* amorphous In-Ga-Zn oxide (In:Ga:Zn = 2:3:1), O atom (bonded to 3 In; 2.81 Å from the defect) at an O vacancy (charge +2; the missing O was bonded to 4 In; nearest metals In at 2.2 Å, In at 2.4 Å, In at 2.6 Å, Ga at 2.7 Å and In at 2.8 Å): LAK on r2SCAN geometries (remark: such values missed their lab check; a learned potential made the glass) oxygen-17 quadrupolar coupling C_Q 5.09 MHz